Calculated properties

Task: estimate the unimolecular rate theory on ωB97M(2)//PBE0-D3(BJ) result for gaseous CH3CHCHCCH (10 Pa mixed with 100 Pa of N$_{2}$) (remark: the same calculation in ωB97M-V missed its lab check on main-group rates; faster routes may be missing).
Answer: log10 of an upper bound on the total one-step unimolecular decomposition rate in s⁻¹ at 100 °C -32.7, log10 of an upper bound on the total one-step unimolecular decomposition rate in s⁻¹ at 200 °C -22.3, log10 of an upper bound on the total one-step unimolecular decomposition rate in s⁻¹ at 300 °C -15.5, log10 of an upper bound on the total one-step unimolecular decomposition rate in s⁻¹ at 400 °C -10.6 and lower bound on decomposition temperature T$_{dec}$, defined by a total one-step unimolecular rate of 0.01 s⁻¹ 705 °C

Q: What does unimolecular rate theory on PBE0-D3(BJ) give for gaseous SiBrCl3 (10 Pa in 100 Pa of N2) (remark: the same calculation in ωB97M-V missed its lab check on main-group rates)?
A: The log10 of an upper bound on the total one-step unimolecular decomposition rate in s⁻¹ at 100 °C is -35.1, the log10 of an upper bound on the total one-step unimolecular decomposition rate in s⁻¹ at 200 °C is -24.4, the log10 of an upper bound on the total one-step unimolecular decomposition rate in s⁻¹ at 300 °C is -17.6 and the log10 of an upper bound on the total one-step unimolecular decomposition rate in s⁻¹ at 400 °C is -13.0.